Calculated properties

Within HSE06, an O vacancy near the interface of amorphous ZrO2 on amorphous Al2O3 (2.0 Å into the amorphous Al2O3 from interface 2, at a site bonded to 3 Al + 1 Zr) (remark: one site in one model; a metastable level; includes a wider rearrangement of the stack; not converged with the cell's size; a lower structure may be missing; this method missed its lab check; includes rebonding) is found to have an energy of the vertical +1 → +2 charge transition level measured from the valence band edge of amorphous ZrO2 of 2.65 eV, a relaxation energy after the vertical transition from charge +1 to +2 of 1.91 eV and a ΔQ (+2/+1) of 7.3 amu^½ Å.